First-principles data

DFT-PBEsol predicts that yttrium substituting for plutonium (YPu) (next to 6 B, 2 Pu and 12 Rh) in Rh3Ir3Pu2B4 (space group P6/mmm, #191) (1 of 4 replaced) has a near-Fermi-level density of states (DOS, window half-width ≈ 0.4 eV) of 1.026 states/eV per atom, a spin polarisation of the electronic states near the Fermi level of 63.73 %, a total magnetic moment per cell of 14.5 μ_B and a largest atomic spin magnetic moment of 4.714 μ_B.

r2SCAN+rVV10 predicts that phosphorus substituting for boron (PB) in Ga2Co21B6 (space group Fm-3m, #225) (1 of 6 replaced) has a near-Fermi-level density of states (DOS, window half-width ≈ 0.4 eV) of 0.894 states/eV per atom, a spin polarisation of the electronic states near the Fermi level of -56.08 %, a total magnetic moment per cell of 25.8 μ_B and a largest atomic spin magnetic moment of 2.071 μ_B.

DFT-HSE06 predicts that copper substituting for osmium (CuOs) in CsCl-type osmium monosilicide (1 of 16 replaced) has a near-Fermi-level density of states (DOS, window half-width ≈ 0.4 eV) of 0.162 states/eV per atom.

GAM gives BaPd3Ge (space group Imma) a near-Fermi-level density of states (DOS, window half-width ≈ 0.4 eV) of 0.433 states/eV per atom.

AM05 gives a neutral cobalt-on-ytterbium antisite (CoYb) in Co2Yb (space group Fd-3m, #227) (24 atoms/cell) (remark: 4f moments left out) a near-Fermi-level density of states (DOS, window half-width ≈ 0.4 eV) of 1.280 states/eV per atom, a spin polarisation of the electronic states near the Fermi level of -67.23 %, a total magnetic moment per cell of 22.71 μ_B and a largest atomic spin magnetic moment of 1.822 μ_B.

DFT-r2SCAN predicts that La8SbP3Te4 (space group R-3m, #166) has a near-Fermi-level density of states (DOS, window half-width ≈ 0.4 eV) of 0.418 states/eV per atom.

DFT-PBEsol gives boron substituting for nitrogen (BN) (site 1 of 2) in β-dichromium nitride (11.1% B-doped) a near-Fermi-level density of states (DOS, window half-width ≈ 0.4 eV) of 1.037 states/eV per atom, a spin polarisation of the electronic states near the Fermi level of 2.99 % and a largest atomic spin magnetic moment of 0.387 μ_B.

rev-vdW-DF2 gives Sb substituting for Te (site 6 of 7) in Nb2W2SeTe7 (space group P3m1) (1 in 21) a near-Fermi-level density of states (DOS, window half-width ≈ 0.4 eV) of 0.558 states/eV per atom.